DFT results

With TPSS, we obtain for SnSiGe2O8 (P-1) (remark: doubtful: it includes the strain energy of another functional's geometry) an energy of mixing from SnGeO4 and SiGeO4 in the P21/c structure of 36.72 meV/atom.